DFT results

formula & space group & case & functional & remark & result \\
\hline
indium niobate (InNbO$_{4}$) & P2/c & zirconium on the indium site ($\mathrm{Zr_{In}}$), sublattice concentration 1/4 & HISS & - & calculated largest spacing between adjacent energy levels near the Fermi level 4.578 eV; calculated occupied-unoccupied gap 0.676 eV; maximum site-projected spin moment 0.493 Bohr magnetons \\
Rh$_{2}$AgCu$_{3}$ & P4/mmm & - & PBEsol+DMFT & - & largest persistent d-electron local moment in the paramagnet 0.277 Bohr magnetons; largest instantaneous d-electron local moment 1.217 Bohr magnetons; m*/m$_{band}$ 1.295 \\
Pt$_{3}$Pd$_{2}$Cu & P-3m1 & (10-10) surface, slab thickness = 4.7 Å & EAM (force field) & - & γ$_{surf}$ 2.25 J/m2 \\
GdRuSi & P4/nmm & (100) surface, 10.4 Å film & LDA & - & magnetization M 2.38 μ_B/atom \\
GeGa$_{4}$Se$_{7}$ & Pc & antimony on the selenium site ($\mathrm{Sb_{Se}}$) (site 2 of 7), sublattice concentration 1/28 & r2SCAN+D3(BJ) & - & total spin moment per cell 1 Bohr magnetons; maximum site-projected spin moment 0.270 Bohr magnetons \\
SbVO$_{4}$ & I4$_{1}$md & neutral vacancy on the oxygen sublattice ($\mathrm{v_{O}}$) (next to 2 Sb and 1 V), 24-site supercell & PBEsol+U & doubtful: the moment doesn't fit the electron count, so bands are partly filled on this k-mesh & total spin moment per cell 6.192 Bohr magnetons; maximum site-projected spin moment 1.880 Bohr magnetons \\
Ti$_{3}$MoGa$_{2}$ & P4/mmm & - & PBEsol & - & heat of formation -0.43 eV atom⁻¹ \\
D03 Cu$_{3}$Al & - & - & SG4 & - & N(E) within ~0.4 eV of E$_{F}$ 0.274 states/eV per atom \\
Pd$_{9}$NiIn$_{2}$ & P4/mmm & copper on the palladium site ($\mathrm{Cu_{Pd}}$) (site 3 of 4), sublattice concentration 1/18 & r²SCAN & doubtful: it includes the strain energy of another functional's geometry & ΔE$_{sub}$ 0.23 eV \\
PtNiCu2 & I4/mmm & Co substituting for Ni, 1 in 8 & r²SCAN & doubtful: the cells may be in different spin or electronic states, so their differences needn't come from the stated change & average of the 12 shortest interatomic distances from the doping site 2.599 Å; per-atom volume change ΔV/V$_{0}$ 0.558 % \\
W$_{2}$Se$_{3}$Te & Pm & freestanding sheet, thickness of 2 layers & r2SCAN+D3(BJ) & - & mean NN distance 2.574 Å; out-of-plane distance between the outermost atoms 10.51 Å; average interlayer spacing 6.772 Å \\
SrLa5Ag6 & Cmmm & (010) surface, 8.0 Å film & SOGGA & - & N(E) within ~0.2 eV of E$_{F}$ 1.161 states/eV per atom \\
Cs2NbSBr5 & I4mm & neutral Br-on-S antisite, 36-atom cell & LDA & - & total spin moment per cell 0.940 Bohr magnetons; maximum site-projected spin moment 0.639 Bohr magnetons \\
Mg$_{4}$In$_{2}$N & I4$_{1}$/amd & - & r²SCAN & - & unit cell dimension a 4.384 Å; lattice constant c 26.46 Å; crystallographic density D$_{x}$ 4.452 g/cc; mean NN distance 2.383 Å; shortest interatomic distance 2.124 Å \\
In$_{2}$PSb & I-42d & (110) surface, slab thickness = 8.8 Å & r²SCAN & - & γ$_{surf}$ 0.54 J/m2 \\
Ag3Al4 & R-3m & (11-20) surface, 5.9 Å film & r²SCAN & - & vertical distance between the film's topmost and bottommost nuclei 4.290 Å \\